crystal & theory & remark & 0 K bond dissociation energy [eV] \\
\hline
gas-phase dissociation GaF3(PMe3) → GaF2(PMe3) + F & B2GP-PLYP-D3(BJ)//ωB97X-D3(BJ) & not checked against measurements & 5.69 \\
gas-phase dissociation Zr(CH2SiMe3)Cl3 → Zr(CH2SiMe3)Cl2 + Cl & PBE0-D3(BJ)//ωB97X-D3(BJ) & not checked against measurements & 5.08 \\
gas-phase dissociation Se(NH2)(OiPr) → Se(OiPr) + NH2 & B2GP-PLYP-D3(BJ)//ωB97X-D3(BJ) & not checked against measurements & 2.48 \\
the gas-phase dissociation WH2Cl4 → WHCl4 + H & PBE0-D3(BJ)//ωB97X-D3(BJ) & not checked against measurements & 1.91 \\